First-principles data

PBEsol on HSE06 geometries run on wurtzite GaN (space group P63mc), Ca on Ga's site next to Fe on Ga's site, charge -1, spin 5/2, about Cs symmetry, nucleus: Ga with 4 N at 1.94 to 1.95 Å, 3.15 Å from the atom with the most spin, mean of 2 alike (remark: the isotropic part lacks core polarization) finished: gallium-69 contact hyperfine constant = 10.1 MHz, anisotropic part (A∥ − a_iso)/2 of the ⁶⁹Ga hyperfine interaction = 1.05 MHz